DFT results

crystal & system & functional & remark & core-level Ir 4f7/2 binding energy (from the Fermi level, calibrated to one measured line) [eV] & core-level Ir 4f7/2 binding-energy shift (relative to the substrate's own line) [eV] \\
\hline
Ir(111), with a quarter layer of O in fcc hollows (2×2) & surface Ir atom (bonded to 9 Ir, and to Cl of the adsorbate; 1.2 Å below the adsorbate-free surface's top heavy atom; one of 2 alike) beside intact adsorbed WOCl4, coverage 0.98 per nm² & RPBE ΔSCF on r2SCAN+rVV10 geometries & its lab check passed, but had no case like this; partly dissociated, with a bond stretched by over 18%; at best metastable, as a reacted form is lower; a bond of the surface opens & 60.53 & -0.27 \\